First-principles data

| compound | symmetry | theory | calculated bandgap energy [eV] |
|---|---|---|---|
| Cs2F5NaNbO | I4mm | DFT-HSE06 | 3.24 |